Simulation summary

According to SevenNet-0 (machine-learned potential), Ir5Ni3 in Cmmm has a bulk modulus B of 300 GPa.
According to PET-OMat-S (machine-learned potential), CoPt3Al12 in P4/mmm, No. 123 has a bulk modulus B of 137 GPa.
According to DFT-PBEsol, NbCo2Pt in P4/mmm, No. 123 has a bulk modulus B of 266 GPa.
At the DFT-r2SCAN level, Mg3STe2 in Imm2, No. 44 shows a bulk modulus B of 44 GPa.
At the PET-OMat-S (machine-learned potential) level, ZrNiSi in P-62m, No. 189 shows a bulk modulus B of 151 GPa.
According to DFT-PBEsol, SrPdGe3 in I4mm, No. 107 has a bulk modulus B of 82 GPa.
According to PET-OMat-S (machine-learned potential), AuCu4Ni2 in P-1, No. 2 has a bulk modulus B of 159 GPa.
At the PET-OMat-S (machine-learned potential) level, Ga5InP4Sb2 in Pmm2, No. 25 shows a bulk modulus B of 59 GPa.
According to PET-OMat-S (machine-learned potential), Ag3Zn8 in C2/m has a bulk modulus B of 79 GPa.
At the DFT-r2SCAN level, MgZrIrIn in F-43m, No. 216 shows a bulk modulus B of 140 GPa.
At the rVV10 level, C26H16Se2 in P21/c, No. 14 shows a bulk modulus B of 15 GPa.
According to SevenNet-l3i5 (machine-learned potential), Fe3Co3Ni2 in Fmmm, No. 69 has a bulk modulus B of 231 GPa.
At the HISS level, BaMgO2 in P4/mmm, No. 123 shows a bulk modulus B of 101 GPa.
According to PET-OMat-S (machine-learned potential), TiRuRhIn in F-43m, No. 216 has a bulk modulus B of 183 GPa.
At the DFT-r2SCAN level, AgCu2VSe4 in P-42m shows a bulk modulus B of 32 GPa.
According to DFT-PBEsol, Sn3STe2 in C2/m, No. 12 (lattice parameters set to Ge3STe2 values) has a bulk modulus B of 97 GPa.
At the DFT-r2SCAN level, BAl2Sb2As in P3m1, No. 156 shows a bulk modulus B of 63 GPa.
At the DFT-r2SCAN level, bismuth niobate in P2/c, No. 13 shows a bulk modulus B of 132 GPa.
At the SevenNet-0 (machine-learned potential) level, K2NbVS4 in P-6m2, No. 187 shows a bulk modulus B of 57 GPa.
According to DFT-HSE06, NiAl2B2 in P4/mbm, No. 127 has a bulk modulus B of 194 GPa.
According to SevenNet-0 (machine-learned potential), BaHSeI in P63mc, No. 186 has a bulk modulus B of 15 GPa.
According to SevenNet-0 (machine-learned potential), MnAu3In in P21/m, No. 11 has a bulk modulus B of 103 GPa.
At the PET-OMat-S (machine-learned potential) level, MoIr3Si5 in P3m1, No. 156 shows a bulk modulus B of 193 GPa.
According to MACE-MPA-0+D3(BJ) (machine-learned potential), cubic NO2 in Im-3 has a bulk modulus B of 11 GPa. In the lab, NO2 (ionic nitrosonium nitrate, orthorhombic, Pna21) shows a bulk modulus of 42.3 GPa (298 K, Vinet fit, extrapolated to zero pressure, X-ray diffraction compression).
According to EAM (force field), Co2Pt3Ni2 in I4mm, No. 107 has a bulk modulus B of 190 GPa.
According to PET-MAD-S 1.6 (machine-learned potential), Mg4Sn3GeSb8 in P1, No. 1 has a bulk modulus B of 39 GPa.
According to MACE-MPA-0 (machine-learned potential), Sc6C in P-31m, No. 162 has a bulk modulus B of 47 GPa.
At the DFT-PBEsol level, W3TiC2Ge2 in P3m1, No. 156 shows a bulk modulus B of 227 GPa.
At the rVV10 level, C4H6N6S3 in C2/c, No. 15 shows a bulk modulus B of 17 GPa.
At the PET-MAD-S 1.6 (machine-learned potential) level, LaZnHfAs3 in P21/m, No. 11 shows a bulk modulus B of 69 GPa.
According to PET-OMat-S (machine-learned potential), Cs2PtIClBr2 in Pm has a bulk modulus B of 8 GPa.
At the MACE-MPA-0 (machine-learned potential) level, Ta6PtAl in Pm-3, No. 200 shows a bulk modulus B of 200 GPa.